According to DFT-r2SCAN, Ru6Dy4La4Ba (No. 123) has a shear modulus of elasticity of 10 GPa and a Young modulus of 27 GPa.

According to DFT-HSE06, TaHfZn7O4N5 (No. 9) has a calculated energy band gap of 2.73 eV.

According to r2SCAN+U, Mo31SiO47N (No. 1) has a shear modulus of elasticity of 62 GPa and a Young modulus of 169 GPa.

According to r2SCAN+D3, CoSbSe (No. 31) has a shear modulus of elasticity of 80 GPa and a Young modulus of 194 GPa.